formula; space group; theory; result
cobalt palladium silicide (CoPd2Si6); P-3m1; SCAN; N(E) within ~0.2 eV of EF 0.170 states/eV per atom
HfPtPd2 intermetallic; P4/mmm; HSE06; "N(E) within ~0.2 eV of EF 0.099 states/eV per atom; G_VRH 104.7 GPa; E_Hill 269.4 GPa; elastic constant C11 322.9 GPa; elastic constant C12 169.4 GPa; elastic constant C13 148.9 GPa"